| Formula | Symmetry | Functional | Remark | Energy of mixing from VFeP and TaFeP in the Pnma structure [meV/atom] |
|---|---|---|---|---|
| TaV3Fe4P4 | Pm | optB86b-vdW | doubtful: it includes the strain energy of another functional's geometry | 4.673 |